At the r2SCAN level, monoclinic Ba3Sr2Ca2 (C2/m, #12) shows a n(Ba 5p) per atom summed over filled states of 6.0 and an occupied Ba 5p band center relative to the Fermi level of -14.59 eV.
According to r2SCAN, rhombohedral Mg2BiN (R-3m, #166) has a n(Bi 6s) per atom summed over filled states of 1.9, an occupied Bi 6s band center relative to the Fermi level of -10.91 eV, a n(Bi 6p) per atom summed over filled states of 3.6, an occupied Bi 6p band center relative to the Fermi level of -2.69 eV, a n(N 2p) per atom summed over filled states of 5.0 and an occupied N 2p band center relative to the Fermi level of -2.68 eV.
According to r2SCAN+U, monoclinic ZrTiMoO6 (Pc, #7) has a n(O 2p) per atom summed over filled states of 4.9 and a normalized first moment of the occupied O 2p projected density of states about the VBM of -3.75 eV.
According to r2SCAN, orthorhombic LaZn2 (Imma, #74) has a n(La 5d) per atom summed over filled states of 2.9, an occupied La 5d band center relative to the Fermi level of -1.76 eV, a n(La 4f) per atom summed over filled states of 0.2, an occupied La 4f band center relative to the Fermi level of -1.11 eV, a n(Zn 3d) per atom summed over filled states of 9.9 and an occupied Zn 3d band center relative to the Fermi level of -7.20 eV.
According to r2SCAN, La5RuPb3 (P63/mcm) has a n(Pb 6s) per atom summed over filled states of 1.5, an occupied Pb 6s band center relative to the Fermi level of -8.21 eV, a n(Pb 6p) per atom summed over filled states of 2.9 and an occupied Pb 6p band center relative to the Fermi level of -1.39 eV.
According to r2SCAN, rhombohedral Zr6SbN (R-3, #148) has a n(Zr 4d) per atom summed over filled states of 3.0, an occupied Zr 4d band center relative to the Fermi level of -1.80 eV, a n(Sb 5s) per atom summed over filled states of 1.5, an occupied Sb 5s band center relative to the Fermi level of -10.47 eV, a n(Sb 5p) per atom summed over filled states of 3.6 and an occupied Sb 5p band center relative to the Fermi level of -3.89 eV.
According to r2SCAN, monoclinic BaAu2In3 (C2/m, #12) has a n(In 5p) per atom summed over filled states of 2.3 and an occupied In 5p band center relative to the Fermi level of -3.03 eV.
At the r2SCAN+rVV10 level, monoclinic C5H7N9 (Pc, #7) shows a n(C 2p) per atom summed over filled states of 2.4, a normalized first moment of the occupied C 2p projected density of states about the VBM of -5.48 eV, a n(H 1s) per atom summed over filled states of 0.5, a normalized first moment of the occupied H 1s projected density of states about the VBM of -7.16 eV, a n(N 2p) per atom summed over filled states of 3.6 and a normalized first moment of the occupied N 2p projected density of states about the VBM of -3.92 eV.